First-principles data

YInScAlO₆ [R3, #146], silicon incorporated on the aluminum sublattice, site fraction 1/4
functional: r²SCAN
remark: doubtful
total magnetization of the cell: 0.407 μB
highest spin magnetic moment among all atomic sites: 0.016 μB